Calculated properties

| formula | space group | functional | formation energy [eV atom⁻¹] |
|---|---|---|---|
| Cu7AuIn4 | #10 | DFT (r2SCAN) | 0.0 |
| ZrTi2PdSi4 | #6 | DFT (PBEsol) | -0.7 |
| MoW3S8 | #25 | PBE+D3(BJ) | -1.0 |
| Mo2Ag2Cu | #107 | DFT (r2SCAN) | 0.4 |